First-principles data

r2SCAN+D3(BJ)-ATM run on In2Ga3P2Sb3 (space group Cm) finished: CBM effective mass = 0.04 m_e
r2SCAN+SOC run on Ti4RuAlN2 (space group P-6m2), Sn substituting for Ru, 1 in 4 (remark: doubtful: it includes the strain energy of another functional's geometry) finished: substitution energy E_sub = -0.09 eV
GGA-PBEsol run on CoSe2 (cobalt diselenide), (001)-oriented film, thickness of about 10 Å, with substitution of the outermost Se by S finished: average DOS within approximately ±0.2 eV of the Fermi level = 0.740 states/eV per atom, DOS spin polarization near EF = -13.03 %, maximum atom-resolved spin moment = 0.453 Bohr magnetons
GGA-PBEsol run on VWRh6 (space group P-6m2), point defect N_i^×, 24-atom supercell, elemental reference states finished: formation enthalpy = 1.22 eV
r²SCAN run on Zr3SeS (space group Cmcm) finished: ΔE_mix vs. I4/mmm Zr3Se2 and I4/mmm Zr3S2 = 14.67 meV/atom
r²SCAN run on Ag3Cu (space group P-6m2), point defect Ni_Cu, site fraction 1/9 finished: average DOS within approximately ±0.4 eV of the Fermi level = 0.302 states/eV per atom
r²SCAN run on Fe3Co2Ga (space group C2/m) (remark: doubtful: the cell and its end members may not have kept one structure) finished: ΔE_mix vs. C2/m Co5Ga and C2/m Fe5Ga = -58.12 meV/atom
r²SCAN run on Fe3Pd2Ni2 (space group P-1) finished: total magnetic moment per atom = 1.58 μB per atom
r²SCAN run on In5AlP4As2 (space group Pm), point defect Al_P^× (site 4 of 4), 24-atom supercell, elemental reference states (remark: doubtful) finished: formation enthalpy = 3.07 eV
optB88-vdW run on rock-salt GaTe (space group Fm-3m) finished: average DOS within approximately ±0.4 eV of the Fermi level = 0.380 states/eV per atom
LDA run on Cs2SiF6 (caesium hexafluorosilicate) (space group Fm-3m), point defect B_Si, site fraction 1/4 finished: net μ_spin per cell = 1 Bohr magnetons, maximum atom-resolved spin moment = 0.174 Bohr magnetons
GGA-PBEsol run on V3AlN (space group Cmcm) finished: calculated electronic band gap = 0.00 eV
r2SCAN+D3(BJ) run on alpha-stannous oxide (space group P4/nmm), freestanding sheet, 3 layers thick finished: electron affinity (EA) = 3.75 eV [experimental value: SnO (P4/nmm): electron affinity 3.8 eV (printed film about 4 nm thick, UPS)]
GGA-PBEsol run on NiAgIn2 (space group Imm2), (100) surface, 8.8 Å film finished: surface formation energy = 0.99 J/m^2
r2SCAN-L run on La10Sn3Sb3 (space group P-62m), point defect Vac_La^× (next to 10 La, 3 Sb and 2 Sn), 32-atom simulation cell finished: average DOS within approximately ±0.4 eV of the Fermi level = 1.014 states/eV per atom
PBEsol+DMFT run on Co2VGe2 (space group I4/mmm) finished: calculated electronic band gap = 0.00 eV